a mean-field microkinetic model on RPBE//rev-vdW-DF2 (worse than guessing on published processes) predicts that the Ru(Me-amd)2(CO)₂/NH₃ thermal ALD process for Ru on Ru(10-11) (doses: 10 Pa for 2 s then 100 Pa for 10 s, with 5 s purges, Me-amd: N,N'-dimethylacetamidinate) (remark: this model missed its lab check; the precursor already loosens a ligand as it lands; the model has no sink for the precursor's carbon, so any that stays limits growth; no growth of Ru, with solid C favoured; that may be false, as this functional puts deposition too far uphill) has a net Ru growth per cycle (100 °C) of 0.00 atoms/nm² and a net Ru growth per cycle (200 °C) of 0.00 atoms/nm².